According to HSE, an O vacancy holding one H in amorphous In-W oxide (In:W = 14:1) (mean over sites) (remark: a learned potential made the glass; not checked against measurements; only 4 of 12 sites gave a value) has a reaction energy per H atom for vacancy filling by H2 gas (negative if favourable), vacancy charge 0 empty and +1 filled, E_F at the conduction band minimum of -0.74 eV.
According to HSE06 (relaxed in HSE06), an O vacancy capturing one H in amorphous Sn-Zn-O (Sn:Zn = 1:2) (mean over sites) (remark: a learned potential made the glass; not checked against measurements) has a reaction energy per H atom for vacancy filling by H2 gas (negative if favourable), vacancy charge 0 empty and +1 filled, E_F at the conduction band minimum of 0.01 eV and a reaction energy per H atom for vacancy filling by H2 gas (negative if favourable), vacancy charge +2 empty and +1 filled, E_F at the conduction band minimum of -0.77 eV.